First-principles data

At the r²SCAN with a full core hole level, an O atom (neighbours Ga at 2.02 Å (which has 5 O), In at 2.12 Å (5 O), In at 2.18 Å (6 O), Zn at 2.20 Å (5 O)) in amorphous InGaZnO4 (cooled at 3 K/ps) (defect-free, quenched sample 3, 1 eV broadening, energy scale calibrated to ZnO's measured peak) (remark: not checked against measurements; a learned potential made the glass) shows an O K-edge absorption cross section at the 1st of 3 peaks of 0.99 Mb, a X-ray absorption cross-section σ at the 2nd of 3 O K-edge peaks of 0.83 Mb and an O K-edge NEXAFS cross section at the 3rd of 3 maxima of 0.88 Mb.